First-principles data

r2SCAN predicts that wurtzite AlN with Ca on 16.7% of the cation sites and Ti on 16.7% of the cation sites ((0001) film at +3% biaxial strain, one quasi-random Al32Ca8Ti8N48 cell, single domain) (remark: not checked against measurements) has a stiffness tensor element c$_{11}$ of 255 GPa, a stiffness tensor element c$_{12}$ of 105 GPa, a stiffness tensor element c$_{13}$ of 104 GPa, a stiffness tensor element c$_{33}$ of 188 GPa and a stiffness tensor element c$_{44}$ of 99 GPa. LDA predicts that polar orthorhombic (Pca21) ZrO2 ((001) film at +3% biaxial strain, single domain, axis 1 the long one and 3 along the polarization as counted from fluorite) (remark: not checked against measurements) has a stiffness tensor element c$_{11}$ of 245 GPa, a stiffness tensor element c$_{22}$ of 352 GPa, a stiffness tensor element c$_{33}$ of 321 GPa, a stiffness tensor element c$_{23}$ of 105 GPa, a stiffness tensor element c$_{13}$ of 74 GPa and a stiffness tensor element c$_{12}$ of 67 GPa. HSE06 predicts that erbium-doped wurtzite AlN (41.7% of cation sites) (stress-free, one quasi-random Al28Er20N48 cell, single domain) (remark: not checked against measurements) has a stiffness tensor element c$_{11}$ of 240 GPa, a stiffness tensor element c$_{12}$ of 124 GPa, a stiffness tensor element c$_{13}$ of 123 GPa, a stiffness tensor element c$_{33}$ of 197 GPa and a stiffness tensor element c$_{44}$ of 76 GPa. LDA gives gadolinium-doped wurtzite Al$_{0.83}$Sc$_{0.17}$N (12.5% of cation sites) (stress-free, one quasi-random Al34Sc8Gd6N48 cell, single domain) (remark: not checked against measurements) a stiffness tensor element c$_{11}$ of 282 GPa, a stiffness tensor element c$_{12}$ of 150 GPa, a stiffness tensor element c$_{13}$ of 130 GPa, a stiffness tensor element c$_{33}$ of 221 GPa and a stiffness tensor element c$_{44}$ of 89 GPa. LDA gives Be,O-codoped wurtzite GaN with 4.17% of the cation sites occupied by Be and 4.17% of the anion sites by O (stress-free, one quasi-random Ga46Be2N46O2 cell, single domain) (remark: not checked against measurements) a stiffness tensor element c$_{11}$ of 351 GPa, a stiffness tensor element c$_{12}$ of 130 GPa, a stiffness tensor element c$_{13}$ of 98 GPa, a stiffness tensor element c$_{33}$ of 404 GPa and a stiffness tensor element c$_{44}$ of 93 GPa. r²SCAN+rVV10 gives wurtzite Al0.67Sc0.33N with Ga on 16.7% of the cation sites ((0001) film at +1% biaxial strain, one quasi-random Al24Sc16Ga8N48 cell, single domain) (remark: not checked against measurements) a stiffness tensor element c$_{11}$ of 298 GPa, a stiffness tensor element c$_{12}$ of 144 GPa, a stiffness tensor element c$_{13}$ of 129 GPa, a stiffness tensor element c$_{33}$ of 193 GPa and a stiffness tensor element c$_{44}$ of 103 GPa. PBEsol predicts that gallium-doped wurtzite Al$_{0.75}$Sc$_{0.25}$N (33.3% of cation sites) (stress-free, one quasi-random Al20Ga16Sc12N48 cell, single domain) (remark: not checked against measurements) has a stiffness tensor element c$_{11}$ of 300 GPa, a stiffness tensor element c$_{12}$ of 140 GPa, a stiffness tensor element c$_{13}$ of 122 GPa, a stiffness tensor element c$_{33}$ of 246 GPa and a stiffness tensor element c$_{44}$ of 87 GPa. HSE06 gives lanthanum-doped wurtzite GaN (33.3% of cation sites) (stress-free, one quasi-random Ga32La16N48 cell, single domain) (remark: not checked against measurements) a stiffness tensor element c$_{11}$ of 184 GPa, a stiffness tensor element c$_{12}$ of 100 GPa, a stiffness tensor element c$_{13}$ of 99 GPa, a stiffness tensor element c$_{33}$ of 215 GPa and a stiffness tensor element c$_{44}$ of 40 GPa. r²SCAN+rVV10 predicts that polar orthorhombic (Pca21) Hf0.5Zr0.5O2 with Eu on 18.8% of the cation sites and compensating vacancies on 4.69% of the O sites (stress-free, one quasi-random Hf13Zr13Eu6O61 cell, single domain, axis 1 the long one and 3 along the polarization as counted from fluorite) (remark: not checked against measurements; the polar phase is strongly distorted; a more distorted form of the stress-free polar phase is lower) has a stiffness tensor element c$_{11}$ of 314 GPa, a stiffness tensor element c$_{22}$ of 368 GPa, a stiffness tensor element c$_{33}$ of 355 GPa, a stiffness tensor element c$_{23}$ of 133 GPa, a stiffness tensor element c$_{13}$ of 108 GPa and a stiffness tensor element c$_{12}$ of 135 GPa. PBEsol gives the polar Pca2₁ phase of Hf$_{0.5}$Zr$_{0.5}$O$_{2}$ with 6.25 cat.% Y and compensating vacancies on 1.56% of O sites ((001) film at -3% biaxial strain, one quasi-random Hf15Zr15Y2O63 cell, single domain, axis 1 the long one and 3 along the polarization as counted from fluorite) (remark: not checked against measurements) a stiffness tensor element c$_{11}$ of 440 GPa, a stiffness tensor element c$_{22}$ of 375 GPa, a stiffness tensor element c$_{33}$ of 414 GPa, a stiffness tensor element c$_{23}$ of 155 GPa, a stiffness tensor element c$_{13}$ of 150 GPa and a stiffness tensor element c$_{12}$ of 213 GPa. r2SCAN gives cadmium-doped wurtzite ZnO (8.33% of cation sites) (stress-free, one quasi-random Zn44Cd4O48 cell, single domain) (remark: not checked against measurements) a stiffness tensor element c$_{11}$ of 201 GPa, a stiffness tensor element c$_{12}$ of 126 GPa, a stiffness tensor element c$_{13}$ of 112 GPa, a stiffness tensor element c$_{33}$ of 208 GPa and a stiffness tensor element c$_{44}$ of 36 GPa. LDA predicts that wurtzite-type GaN with calcium substituted on 16.7% and zirconium on 16.7% of the cation sites (stress-free, one quasi-random Ga32Ca8Zr8N48 cell, single domain) (remark: not checked against measurements) has a stiffness tensor element c$_{11}$ of 245 GPa, a stiffness tensor element c$_{12}$ of 130 GPa, a stiffness tensor element c$_{13}$ of 118 GPa, a stiffness tensor element c$_{33}$ of 214 GPa and a stiffness tensor element c$_{44}$ of 63 GPa. HSE06 predicts that wurtzite-type AlN with strontium substituted on 4.17% and hafnium on 4.17% of the cation sites (stress-free, one quasi-random Al44Sr2Hf2N48 cell, single domain) (remark: not checked against measurements) has a stiffness tensor element c$_{11}$ of 356 GPa, a stiffness tensor element c$_{12}$ of 139 GPa, a stiffness tensor element c$_{13}$ of 115 GPa, a stiffness tensor element c$_{33}$ of 326 GPa and a stiffness tensor element c$_{44}$ of 108 GPa. r²SCAN+rVV10 predicts that the polar Pca2₁ phase of Hf$_{0.5}$Zr$_{0.5}$O$_{2}$ with 3.12 cat.% Ca and compensating vacancies on 1.56% of O sites ((001) film at +2% biaxial strain, one quasi-random Zr16Hf15CaO63 cell, single domain, axis 1 the long one and 3 along the polarization as counted from fluorite) (remark: not checked against measurements) has a stiffness tensor element c$_{11}$ of 262 GPa, a stiffness tensor element c$_{22}$ of 361 GPa, a stiffness tensor element c$_{33}$ of 350 GPa, a stiffness tensor element c$_{23}$ of 109 GPa, a stiffness tensor element c$_{13}$ of 77 GPa and a stiffness tensor element c$_{12}$ of 81 GPa. PBEsol predicts that polar orthorhombic ZrO$_{2}$ (space group 29) with a cation-site Ti fraction of 6.25% ((001) film at -3% biaxial strain, one quasi-random Zr30Ti2O64 cell, single domain, axis 1 the long one and 3 along the polarization as counted from fluorite) (remark: not checked against measurements) has a stiffness tensor element c$_{11}$ of 455 GPa, a stiffness tensor element c$_{22}$ of 372 GPa, a stiffness tensor element c$_{33}$ of 401 GPa, a stiffness tensor element c$_{23}$ of 156 GPa, a stiffness tensor element c$_{13}$ of 143 GPa and a stiffness tensor element c$_{12}$ of 212 GPa. HSE06 predicts that wurtzite-type ZnO with sodium substituted on 8.33% and aluminum on 8.33% of the cation sites (stress-free, one quasi-random Zn40Na4Al4O48 cell, single domain) (remark: not checked against measurements) has a stiffness tensor element c$_{11}$ of 191 GPa, a stiffness tensor element c$_{12}$ of 105 GPa, a stiffness tensor element c$_{13}$ of 92 GPa, a stiffness tensor element c$_{33}$ of 186 GPa and a stiffness tensor element c$_{44}$ of 41 GPa.